PBEsol predicts that the band of the Si-O stretch of OH bonded to Si (mixed with the bend of OH bonded to Si; motion of the slab's own bonds; the lower in wavenumber of 2 such; 2 modes per cell) at the reacting site after the step Hf-O-H* + HfCl4 → Hf-O-HfCl3* + HCl (earlier: HfCl4 binds at O-H and loses Cl as HCl, then H2O replaces the grafted group's Cl with OH, releasing HCl (three times)) on Q³ α-cristobalite SiO2(101) surface (4.9 SiOH nm⁻²) (1.6 nm² cell) (remark: the product may have lower forms) has an average length of the bonds undergoing the stretching vibration of 1.635 angstrom. ωB97M-V/SMD//B3LYP-D4 predicts that Ge-Si bond oxidation by H2O2 + HF in water (SiGe, cluster model GeH3-SiH3) (3 further explicit waters, etchant at 1 mol/L, its parts already together, multistep oxidation) (remark: this method missed its lab check; the change with temperature is unreliable; ωB97M-V's barriers for Ge and SiGe are far above those from measured etch rates) has a maximum Gibbs energy rise from the reactants or any minimum to a later transition state at 80 °C of 137.7 kJ mol⁻¹ and a log10 of the Eyring rate constant per bond (s⁻¹) at 80 °C and 1 M preassociated etchant of -7.5. RPBE gives bcc Mo bicrystal containing interstitial F at an asymmetric Σ75 boundary, (3 -4 0)∥(2 -11 10), misoriented by 52.2° (site ranked 92 of 129 from the most stable by a learned potential, 0.67 solute atoms per nm²) (remark: not checked against measurements) a ΔE_seg (reference: solute at its most stable site in bulk Mo, negative = favourable) of -0.69 eV. r²SCAN on r²SCAN+rVV10 geometries gives the adsorbed product of the step SiCl3* → SiCl2* + Cl* (earlier: Si2Cl6 dissociates at its bond to SiCl3; SiCl3 = trichlorosilyl) on bare (0001) face of beta-Si3N4 (coverage 0.67 per nm²) (remark: the surface is metastable, as it has a lower form; the product may have lower forms) a vacuum-level shift upon adsorption (vs. the adsorbate-free surface) of 0.43 eV. r²SCAN predicts that an H atom (neighbours In at 1.79 Å (which has 4 O), In at 2.27 Å (5 O); nearest O at 2.29 and 2.72 Å) at an O vacancy holding one H (charge 0; as H on metal; the missing O was bonded to 4 In; nearest metals In at 2.0 Å, In at 2.3 Å, In at 2.4 Å, Ga at 3.4 Å and Ga at 3.6 Å) in amorphous In-Ga-O with In:Ga = 1:2 (remark: not checked against measurements; a learned potential made the glass; it may ionize in a larger cell; this form is never the stable one in HSE06) has a ¹H Fermi contact hyperfine coupling of 25.8 MHz, a principal hyperfine parameter Aii of ¹H (smallest in magnitude) of 25.3 MHz, a middle eigenvalue of the ¹H hyperfine matrix (ordered by magnitude) of 25.4 MHz and a principal value of A(¹H) with the largest magnitude of 26.6 MHz. r²SCAN+rVV10 gives the reaction O-H* + InCp → O-In* + CpH (first ligand exchange) on InGaZnO4 (amorphous, OH coverage 6.9 nm⁻²) (1.16 nm² cell) (remark: not checked against measurements; one patch of a glass that a learned potential made) a reaction energy from separated reactants to separated products of -0.23 eV, a reaction energy ΔEr before product desorption, referenced to the separated reactants of -0.80 eV and a desorption energy of the gas-phase product of 0.57 eV. r²SCAN+rVV10 gives the band of the antisymmetric N-C stretch of CH3 bonded to N (mixed with the rock of CH3 bonded to N; the lower in wavenumber of 2 such; 3 modes per cell) at the reacting site after the step Hf(NMe2)4 → Hf(NMe2)3* + NMe2* on adsorbate-free Ir(111) (1.0 nm² cell) (remark: such values missed their lab check in r2SCAN+rVV10; the product may have lower forms) a lowest harmonic frequency in the band of 1014 cm-1 and an ω_harm (highest mode of the band) of 1037 cm-1. LC-ωPBE-D3(BJ)/SMD//B3LYP-D4 predicts that In-O cleavage by aqueous acetic acid in an In(OH)2(H2O)-OIn(OH)2(H2O) cluster representing In2O3 (3 further explicit waters, etchant at 1 mol/L, a path on which the metal first binds the new group) (remark: this method missed its lab check; the metal has fewer neighbors than in many solids, so may react far more easily than its film; the metal may hold too few waters; ωB97M-V's barriers on metals are below measured ones; forms with a further bridge, which can be much lower, were left out) has a maximum Gibbs energy rise from the reactants or any minimum to a later transition state at 25 °C of 39.5 kJ mol⁻¹ and a log10 of the pseudo-first-order Eyring rate constant per bond in s⁻¹ at 25 °C and 1 mol/L etchant of 5.9. HSE06 predicts that the N_O–Ga_Hf complex in ordered Hf0.5Zr0.5O2 in Pc (polar orthorhombic phase, Hf and Zr in alternate (001) planes, charge +1, spin 1/2, on the O site with 2 Hf and 1 Zr at a mean 2.11 Å, about C1 symmetry, nucleus: O with 1 Hf at 2.11 Å, 2 Zr at 2.11 to 2.23 Å and 1 Ga at 2.15 Å, 2.97 Å from the atom with the most spin) has an oxygen-17 hyperfine interaction tensor eigenvalue closest to zero of -1.14 MHz, an intermediate-magnitude principal value of the ¹⁷O hyperfine tensor of -1.19 MHz, a ¹⁷O principal hyperfine coupling constant (largest in magnitude) of -4.53 MHz and a core contribution to the ¹⁷O Fermi contact term of 0.61 MHz. r²SCAN+rVV10 gives polar orthorhombic (Pca21) HfO2 with uncompensated vacancies on 3.12% of the O sites ((001) film at +2% biaxial strain, Hf32O62 cell, uniform polarization reversal with the polar and spacer layers swapping roles) a mean anion–cation relative displacement of 0.541 angstrom and an effective charge per anion over the polarisation reversal path of -1.92 e. transition-state theory on ωB97M-V//r²SCAN+rVV10 predicts that the reaction H2(g) + CH3* → H* + CH4(g) (exchange with a surface group; the molecule's H atom bonds to the surface group's C atom, and the rest of the molecule stays on the surface) at a surface In atom on otherwise clean (110)-oriented InAs surface (a neighbouring As bears H, 1.57 nm² cell) (remark: not checked against measurements) has a log10 of the gas-surface reaction rate in s⁻¹ per free site at a reactant gas pressure of 1 Torr and 400 °C of -7.9, a log10 of the gas-surface reaction rate in s⁻¹ per free site at a reactant gas pressure of 1 Torr and 550 °C of -5.9 and a log10 of the gas-surface reaction rate in s⁻¹ per free site at a reactant gas pressure of 1 Torr and 700 °C of -4.5. HSE06 ΔSCF on r²SCAN+rVV10 geometries gives a C atom (in a molecule with no bond to the surface; bonded to O and Ru; one of 3 alike) of intact adsorbed tricarbonyl(1,3-cyclohexadiene)ruthenium on α-Al2O3 (0001) (hydroxylated, bridging OH: 15.3 nm⁻²) (coverage 0.73 per nm²) (remark: not checked against measurements; less sure, as electrons probably drifted into a level that the hole pulls down) a core-level C 1s binding-energy shift (relative to C bonded to O and Ru in gaseous Ru(chd)(CO)3) of -0.91 eV. r²SCAN-D4//ωB97X-D3(BJ) gives the ligand-exchange channel leading from SiH(CH3)2(N(CH3)2) + BH3 to SiH2(CH3)(N(CH3)2) + BH2CH3 in the gas phase (remark: not checked against measurements) an enthalpy of the singlet transition state relative to the separated reactants at 298 K of 23.0 kJ mol⁻¹. r²SCAN predicts that the Si_Ge–Bi_Ge complex in Ge (at the measured lattice, charge +1, C3v symmetry, local vibrational mode: the 2nd highest of 2, mainly a stretch of Bi-Si) has an ω_harm of 344 cm-1, a harmonic vibrational frequency (64-site supercell, single k-point) of 335 cm-1 and a harmonic frequency with the defect's ²⁸Si replaced by ³⁰Si of 334 cm-1. r²SCAN on HSE06 geometries predicts that As on N's site next to Mn on Ga's site in wurtzite GaN in P63mc (charge -1, spin 5/2, about C3v symmetry, nucleus: Ga with 3 N at 1.94 to 1.95 Å and 1 As at 2.25 Å, 3.84 Å from the atom with the most spin, mean of 3 alike) (remark: the isotropic part lacks core polarization; in a test radical the isotropic part was over 25% off the all-electron value) has a Fermi contact term for ⁶⁹Ga of 12.4 MHz and an axial hyperfine coupling constant b of ⁶⁹Ga (with A∥ = a + 2b) of 0.82 MHz. r²SCAN predicts that Zn solute at the Σ13 (510)/[001] symmetrical tilt grain boundary of fcc Cu (one solute atom per 0.98 nm²) (remark: this method missed its lab check) has a lowest segregation energy, referenced to a substitutional site in bulk Cu (negative values favour segregation) of -0.21 eV. ωB97M-V/SMD//B3LYP-D4 gives the aqueous cleavage of the Si-Si bond of SiH(SiH3)F-SiH3 (a cluster model of silicon) by water (helped by H3PO4) (3 further explicit waters, etchant at 1 mol/L, an alternative to the lowest path found, associative path) (remark: this method missed its lab check) a maximum Gibbs energy rise from the reactants or any minimum to a later transition state at 25 °C of 106.0 kJ mol⁻¹. r²SCAN on HSE06 geometries gives the Zn_In–Hf_In complex in bixbyite In2O3 (charge +1, spin 1/2, on the In site with 6 O at a mean 2.19 Å and the In site with 6 O at a mean 2.19 Å, about C1 symmetry, nucleus: In with 6 O at 2.12 to 2.26 Å, 2.26 Å from the atom with the most spin) (remark: a lower, rearranged state exists) a ¹¹⁵In nuclear quadrupole coupling constant of 151 MHz and an integrated spin magnetization in the atom's Voronoi volume of -0.003 electrons. r²SCAN+rVV10//rev-vdW-DF2 gives Co(CH2CHCH2)(CO)3* → Co(CH2CHCH)(CO)3* + H* on I-precovered, Si-terminated CoSi2(111) (6.1 I/nm²) (1.49 nm² cell) (remark: the same calculation in rev-vdW-DF2 missed its lab check on clean surfaces' barriers; the barrier may be far too high, as the path may not begin at the reactant's lowest pose; the layer rearranges into a higher form than its reference, and a lower one may exist; the search may have missed a lower arrangement of the layer) a barrier height from the adsorbed reactant to the transition state of 1.14 eV and a transition-state level on the energy profile, with the gas-phase reactant as zero of 0.63 eV. HSE06 (partly with r²SCAN force constants) + T-matrix and Boltzmann transport gives the point defect Co_Zn in ZnO (neutral, 3 unpaired electrons, 1e20 defects/cm³) (remark: the same calculation in r2SCAN missed its lab check; leaves out scattering by the defect's spin or reorientation; the change in the bonds probably reaches beyond the atoms calculated; the longest shear waves are probably too slow) a mode-averaged phonon-defect scattering rate at ν = 0.5 THz of 0.00056 ns⁻¹ and a mode-averaged phonon-defect scattering rate at ν = 1 THz of 0.0071 ns⁻¹. r²SCAN on r²SCAN+rVV10 geometries predicts that an isolated slab of 6 cation layers cleaved from bulk rutile TiO2 (P42/mnm) along the (110) plane (2×1 cell, bare, doped with 2 La for Ti and 1 O vacancy per 38 Å² cell, dopants in the second cation layer) (remark: the same calculation in r2SCAN+rVV10 missed its lab check) has a La segregation energy with respect to the middle of the slab (negative values favour segregation) of -0.092 eV per La. PBEsol ΔSCF on r²SCAN geometries gives S on O's site next to interstitial Cu in monoclinic HfO2 in P21/c (charge -1, on the O site with 3 Hf at 2.04 to 2.14 Å, atom: Cu with 3 O at 1.97 to 2.42 Å, 1 S at 2.49 Å and 5 Hf at 2.63 to 2.84 Å, part of the defect) (remark: such values missed their lab check, which had only other elements) a ΔEB(Cu 2p) relative to Cu_Hf (q = -3) of 2.48 eV. r²SCAN+rVV10//rev-vdW-DF2 gives SiH3N(CH3)2 adsorbed on Si-terminated PtSi(011) (axes b < a < c) precovered with 3.8 CH3 per nm² (1.58 nm² cell) (remark: the same calculation in rev-vdW-DF2 missed its lab check on clean surfaces) an energy of adsorption (negative = exothermic) of -1.24 eV and an adsorption energy difference from the bare surface (positive if weaker) of 0.39 eV. ωB97M-V on a saddle from the learned potential OrbMol-v2 gives the gas-phase abstraction RuOF4 + GeH3 → RuOF3 + GeH3F (remark: not checked against measurements; DFT didn't confirm this saddle) an E_elec(TS) − E_elec(separated reactants) on the doublet surface of -253.9 kJ mol⁻¹.